{"compound": "LaHfTaO6", "space_group": "P-31c", "system": "at 600 K", "method": "DFT-r2SCAN", "median mean free path of heat-carrying phonons [nm]": 9.7, "median vg of heat-carrying phonons [km s⁻¹]": 2.4, "median relaxation time τ of the heat carriers [ps]": 3.8}
{"compound": "AuRbBr2Cl2", "space_group": "C2/c", "system": "absolute temperature 300 K", "method": "r²SCAN+rVV10", "median mean free path of heat-carrying phonons [nm]": 6.0, "median vg of heat-carrying phonons [km s⁻¹]": 1.2, "median relaxation time τ of the heat carriers [ps]": 4.6}
{"compound": "ordered Cr2Se1.5S1.5", "space_group": "R3", "system": "absolute temperature 300 K", "method": "DFT-r2SCAN", "median mean free path of heat-carrying phonons [nm]": 63, "median vg of heat-carrying phonons [km s⁻¹]": 2.8, "median relaxation time τ of the heat carriers [ps]": 21}
{"compound": "NiTeO4", "space_group": "P21/c", "system": "at 600 K", "method": "r²SCAN+U", "median mean free path of heat-carrying phonons [nm]": 24, "median vg of heat-carrying phonons [km s⁻¹]": 3.7, "median relaxation time τ of the heat carriers [ps]": 6.2}
{"compound": "delafossite GaCuO2", "space_group": "R-3m", "system": "absolute temperature 300 K", "method": "DFT-r2SCAN", "median mean free path of heat-carrying phonons [nm]": 140, "median vg of heat-carrying phonons [km s⁻¹]": 3.9, "median relaxation time τ of the heat carriers [ps]": 28}
{"compound": "ScBiTeO6", "space_group": "P-31c", "system": "absolute temperature 600 K", "method": "DFT-r2SCAN", "median mean free path of heat-carrying phonons [nm]": 4.9, "median vg of heat-carrying phonons [km s⁻¹]": 2.2, "median relaxation time τ of the heat carriers [ps]": 2.6}
{"compound": "TmCuS2 (thulium copper sulfide)", "space_group": "Pnma", "system": "absolute temperature 300 K", "method": "DFT-r2SCAN", "median mean free path of heat-carrying phonons [nm]": 34, "median vg of heat-carrying phonons [km s⁻¹]": 2.1, "median relaxation time τ of the heat carriers [ps]": 14}
{"compound": "Ca3SeO10Te2", "space_group": "P2_1", "system": "absolute temperature 300 K", "method": "DFT-r2SCAN", "median mean free path of heat-carrying phonons [nm]": 7.0, "median vg of heat-carrying phonons [km s⁻¹]": 2.2, "median relaxation time τ of the heat carriers [ps]": 2.9}
{"compound": "TiSn9O20 (titanium tin oxide)", "space_group": "C2/m", "system": "absolute temperature 600 K", "method": "DFT-r2SCAN", "median mean free path of heat-carrying phonons [nm]": 30, "median vg of heat-carrying phonons [km s⁻¹]": 3.7, "median relaxation time τ of the heat carriers [ps]": 7.9}
{"compound": "CoF2", "space_group": "P42/mnm", "system": "at 600 K", "method": "r²SCAN+U", "median mean free path of heat-carrying phonons [nm]": 6.5, "median vg of heat-carrying phonons [km s⁻¹]": 2.9, "median relaxation time τ of the heat carriers [ps]": 2.0}
{"compound": "ZnAl2S4 (zinc aluminum sulfide)", "space_group": "I-4", "system": "absolute temperature 600 K", "method": "DFT-r2SCAN", "median mean free path of heat-carrying phonons [nm]": 78, "median vg of heat-carrying phonons [km s⁻¹]": 3.3, "median relaxation time τ of the heat carriers [ps]": 20}
{"compound": "Rb2AgVS4 (rubidium silver vanadium sulfide)", "space_group": "Fddd", "system": "absolute temperature 300 K", "method": "r²SCAN+rVV10", "median mean free path of heat-carrying phonons [nm]": 4.6, "median vg of heat-carrying phonons [km s⁻¹]": 1.5, "median relaxation time τ of the heat carriers [ps]": 3.2}
{"compound": "Sr2Ca3As4 (strontium calcium arsenide)", "space_group": "P2_1/c", "system": "absolute temperature 600 K", "method": "r²SCAN+rVV10", "median mean free path of heat-carrying phonons [nm]": 9.7, "median vg of heat-carrying phonons [km s⁻¹]": 2.4, "median relaxation time τ of the heat carriers [ps]": 3.8}
{"compound": "BiCa4AsO", "space_group": "I4mm", "system": "absolute temperature 300 K", "method": "DFT-r2SCAN", "median mean free path of heat-carrying phonons [nm]": 36, "median vg of heat-carrying phonons [km s⁻¹]": 2.4, "median relaxation time τ of the heat carriers [ps]": 14}
{"compound": "SrMnRhO6 (strontium manganese rhodium oxide)", "space_group": "P312", "system": "absolute temperature 300 K", "method": "DFT-r2SCAN", "median mean free path of heat-carrying phonons [nm]": 17, "median vg of heat-carrying phonons [km s⁻¹]": 2.7, "median relaxation time τ of the heat carriers [ps]": 6.6}
{"compound": "ThK2TeO6", "space_group": "Fm-3m", "system": "absolute temperature 300 K", "method": "DFT-r2SCAN", "median mean free path of heat-carrying phonons [nm]": 19, "median vg of heat-carrying phonons [km s⁻¹]": 2.9, "median relaxation time τ of the heat carriers [ps]": 7.0}